| Compound | Case | Method | Remark | Detachment energy of one atom to an isolated adatom [eV] |
|---|---|---|---|---|
| 3-atom Ti nucleus on a Rh(111) substrate | lowest-energy isomer identified, without surface reaction | RPBE | the same calculation in r2SCAN+rVV10 missed its lab check; rests on an intact structure that is metastable against reacting with the surface | -0.35 |
| supported Re_3 cluster on hydroxylated α-Al2O3(0001) at a bridging-OH density of 15.3 nm⁻² | lowest-energy isomer identified, without surface reaction | PBEsol | the same calculation in r2SCAN+rVV10 missed its lab check; may include a change of the surface itself | 4.99 |
| 4-atom Mg nucleus on a Cu(100) substrate | lowest-energy isomer identified, without surface reaction | PBEsol | the same calculation in r2SCAN+rVV10 missed its lab check; the program warned about an electronic state | 0.14 |
| m-WO3(001)-supported Mo_3 cluster (bare support) | lowest-energy isomer identified, without surface reaction | rev-vdW-DF2 | the same calculation in r2SCAN+rVV10 missed its lab check; an atom lies within the surface; may include a change of the surface itself; includes a change of depth between the clusters; rests on an intact structure that is metastable against reacting with the surface; a cluster reacted with the surface in this method | -0.02 |
| a 5-atom Au cluster on bare RuAl(110) | lowest form found, unreacted with the surface | r2SCAN+rVV10 | this method missed its lab check; a larger cell may hold a lower, longer shape; the program warned about an electronic state; the slab's magnetism may be an artefact | 0.33 |
| 5-atom Cu nanocluster on the (101) face of α-cristobalite SiO2 carrying 2.4 Me3SiO groups/nm² and 2.4 OH groups/nm² | lowest-energy isomer identified, without surface reaction | r2SCAN+rVV10 | this method missed its lab check; an atom lies within the surface; may include a change of the surface itself; includes the cost of raising sunken adatoms to the surface; rests on an intact structure that is metastable against reacting with the surface | 1.77 |
| 4-atom Nb cluster on hydroxylated monoclinic HfO2(-111), with 2.3 terminal OH and 2.3 bridging OH per nm² | lowest-energy isomer identified, without surface reaction | rev-vdW-DF2 | the same calculation in r2SCAN+rVV10 missed its lab check; may include a change of the surface itself; rests on an intact structure that is metastable against reacting with the surface | 3.09 |